Simulation summary

- rhombohedral ordered RuGe$_{0.25}$Si$_{0.75}$ [R3]: r²SCAN+rVV10 (remark: doubtful: the gap is so narrow that the bands may be inverted) direction-averaged hole mass m$_h$ (harmonic mean) 1.327 m_0